First-principles data

## Mg$_{3}$Y$_{3}$Hg$_{3}$TlIn$_{2}$ (space group Imm2), +2.25% shear strain between [010] and [001]
r2SCAN results
⟨d$_{NN}$⟩: 3.080 Å
min. Mg–1NN distance: 3.035 Å
first-shell Mg bond distance (max.): 3.235 Å

## Nb$_{2}$Cr$_{3}$Ru (space group R-3m)
AM05 results
N(E) within ~0.2 eV of E$_{F}$: 1.529 states/eV per atom

## M-type lutetium tantalate, +2% biaxial strain in the (100) plane
HSE06 results
a: 6.949 Å
b-axis lattice constant: 11.09 Å
c lattice constant: 5.130 Å
mass density: 9.466 g/cm³
⟨d$_{NN}$⟩: 1.955 Å
min. Ta–1NN distance: 1.863 Å
observed: unstrained LuTaO4 (phase not stated): density 9.75 g/cm³

## C$_{8}$O$_{4}$S$_{2}$ (space group Pnnm)
r²SCAN+D3(BJ) results
m$_{h}$* (harmonic average over directions): 1.394 m_0

## r-boron nitride, at 6 GPa
r2SCAN results
effective mass of electrons: 0.45 m_0

## Ca4Sn2S3O5 (space group Pm), +0.5% biaxial strain in the (001) plane
HSE06 results
first-shell Ca bond distance (max.): 2.796 Å
strain perpendicular to the (001) plane: -0.370 %

## CaZn$_{2}$O$_{3}$ (space group I-4m2)
MACE-MPA-0 (machine-learned potential) results
C44: 32.86 GPa
ν$_{VRH}$: 0.377
isotropic aggregate V$_{P}$: 5.508 km s⁻¹
shear sound speed (polycrystalline): 2.450 km s⁻¹
elastic Debye temperature θ$_{D}$: 341.0 K

## TaTiW2Co8 (space group P3m1)
r2SCAN results
mass density: 12.43 g/cm³
⟨d$_{NN}$⟩: 2.443 Å
a: 4.655 Å
c lattice constant: 7.606 Å
mean distance between the titanium site and the 16 closest atoms: 2.752 Å